Calculated properties

At the r2SCAN+rVV10 level, a-Zr₀.₆₇Ti₀.₂₅Ta₀.₀₈O₂.₀₄ (remark: a learned potential made the glass) shows a harmonic phonon specific heat at 100 K of 0.176 J/g·K, a harmonic phonon specific heat at 150 K of 0.281 J/g·K, a harmonic phonon specific heat at 200 K of 0.365 J/g·K, a harmonic phonon specific heat at 250 K of 0.426 J/g·K, a harmonic phonon specific heat at 300 K of 0.471 J/g·K and a harmonic phonon specific heat at 400 K of 0.528 J/g·K.
According to r2SCAN+rVV10, a-Ge₀.₁₅P₀.₁Te₀.₃₅Se₀.₄ (remark: a learned potential made the glass) has a harmonic phonon specific heat at 100 K of 0.196 J/g·K, a harmonic phonon specific heat at 150 K of 0.230 J/g·K, a harmonic phonon specific heat at 200 K of 0.247 J/g·K, a harmonic phonon specific heat at 250 K of 0.256 J/g·K, a harmonic phonon specific heat at 300 K of 0.262 J/g·K and a harmonic phonon specific heat at 400 K of 0.268 J/g·K.
According to r2SCAN+rVV10, amorphous Sb28Te72 (remark: a learned potential made the glass) has a harmonic phonon specific heat at 500 K of 0.196 J/g·K and a harmonic phonon specific heat at 600 K of 0.197 J/g·K.
According to r2SCAN+rVV10, a-Si-H-N-C (7 at.% H, 7 at.% N and 5 at.% C, balance Si, 2.258 g/cm3) (remark: a learned potential made the glass) has a harmonic phonon specific heat at 100 K of 0.285 J/g·K, a harmonic phonon specific heat at 150 K of 0.457 J/g·K, a harmonic phonon specific heat at 200 K of 0.589 J/g·K, a harmonic phonon specific heat at 250 K of 0.684 J/g·K, a harmonic phonon specific heat at 300 K of 0.753 J/g·K and a harmonic phonon specific heat at 400 K of 0.840 J/g·K.
At the r2SCAN+rVV10 level, amorphous Hf60Sr35Sc5 oxide (remark: a learned potential made the glass) shows a harmonic phonon specific heat at 100 K of 0.144 J/g·K, a harmonic phonon specific heat at 150 K of 0.207 J/g·K, a harmonic phonon specific heat at 200 K of 0.254 J/g·K, a harmonic phonon specific heat at 250 K of 0.288 J/g·K, a harmonic phonon specific heat at 300 K of 0.312 J/g·K and a harmonic phonon specific heat at 400 K of 0.342 J/g·K.
According to r2SCAN+rVV10, a-In₀.₁₆Ge₀.₄₆Se₀.₃₈ (remark: a learned potential made the glass) has a harmonic phonon specific heat at 500 K of 0.300 J/g·K and a harmonic phonon specific heat at 600 K of 0.301 J/g·K.
According to r2SCAN+rVV10, a-Si₀.₃₆Al₀.₃₅Hf₀.₂₉O₁.₈₂₅ (remark: a learned potential made the glass) has a harmonic phonon specific heat at 500 K of 0.582 J/g·K and a harmonic phonon specific heat at 600 K of 0.613 J/g·K.
At the r2SCAN+rVV10 level, amorphous Hf54Zr46 oxynitride with 33% N (remark: a learned potential made the glass) shows a harmonic phonon specific heat at 500 K of 0.367 J/g·K and a harmonic phonon specific heat at 600 K of 0.380 J/g·K.